First-principles data

Q: What does r2SCAN meta-GGA give for Ba₂RhPd (P3̄m1)?
A: The shear modulus is 14 GPa and the Young's modulus is 39 GPa.

Task: estimate the r2SCAN meta-GGA result for Ti₂InPb (P4/mmm).
Answer: largest atomic moment 1.04 μB, magnetisation 0.00 T, size of the spin polarisation at Fermi level 0.00 % and lead of parallel spins over the best other order -57 meV per magnetic atom

Task: estimate the HSE06 hybrid DFT result for MnGeO₄ (P4/m).
Answer: calculated least direct gap 3.40 eV

Q: What does HSE06 hybrid DFT give for ThOF2 (P-3c1)?
A: The calculated band gap is 7.18 eV.

Task: estimate the r²SCAN+rVV10 result for high-temperature monoclinic BiPO₄.
Answer: shear modulus 37 GPa and Young's modulus 95 GPa

Task: estimate the r2SCAN meta-GGA result for the (100) CoAlO₃ surface (C2/m) (NM calculation).
Answer: surface energy 1.25 J/m²

Q: What does optB88-vdW give for Ta4S (P4/nmm)?
A: The calculated band gap is 0.00 eV.

Task: estimate the r²SCAN+rVV10 result for PtGeS (P2₁3).
Answer: mean surface energy of the equilibrium shape 1.56 J/m², share of the equilibrium shape on its main form of face 49 %, flatness of the equilibrium shape 1, elongation of the equilibrium shape 1 and formation energy of a 5 nm particle -0.459 eV per atom